Simulation summary

* gaseous InCl(OiPr), name: chloro(isopropoxo)indium: binary-encounter-Bethe (BEB) theory on Hartree-Fock orbitals with an ωB97M-V threshold (remark: not checked against measurements) electron-impact ionization rate coefficient (Maxwellian electrons, kT = 2 eV) 3.6e-16 m³/s, electron-impact ionization rate coefficient (Maxwellian electrons, kT = 3 eV) 2.9e-15 m³/s, electron-impact ionization rate coefficient (Maxwellian electrons, kT = 5 eV) 1.9e-14 m³/s, electron-impact ionization rate coefficient (Maxwellian electrons, kT = 10 eV) 1e-13 m³/s